Computed values

RPBE-D3//r2SCAN+rVV10 run on ZnEt2 adsorbed on bare amorphous InGaZnO4, molecular adsorbate, areal density 0.86 nm⁻² (remark: not checked against measurements; one small patch, and a learned potential made the glass; at best metastable, as a reacted form is lower in r2SCAN+rVV10) finished: E_ads (negative for stable adsorption) = -1.34 eV
r2SCAN ΔSCF on r2SCAN+rVV10 geometries run on amorphous SiO2 bearing 4.1 silicon-bound CH3 groups per square nanometer, C atom (in a molecule with no bond to the surface; bonded to 2 H, N and C; one of 4 alike) of intact adsorbed SiH2(NEt2)2, θ = 0.69 nm⁻² (remark: not checked against measurements; one small patch, and a learned potential made the glass) finished: core-level C 1s binding-energy shift (relative to C bonded to 2 H, N and C in gaseous SiH2(NEt2)2) = -1.12 eV, initial-state part of the C 1s shift (relative to C bonded to 2 H, N and C in gaseous SiH2(NEt2)2) = -0.26 eV, final-state (screening) part of the C 1s shift (relative to C bonded to 2 H, N and C in gaseous SiH2(NEt2)2) = -0.86 eV